Simulation summary

## Sn₂AgMgSr(100) surface (I4̄m2), 9.2 Å thick layer
r2SCAN+D3(BJ) results
work function φ: 3.61 eV

## Al₂MgSe₄, Cd(Al) center in a sheet, 1-in-8 replacement
mBEEF results
remark: doubtful
work function φ: 6.43 eV

## SnAuPt₄(001) surface (P2₁/m), 13.8 Å thick layer
r²SCAN results
work function φ: 5.10 eV

## NbTa₂HfN₄(112̄0) surface (P3m1), 7.5 Å thick layer
DFT-LDA results
work function φ: 3.90 eV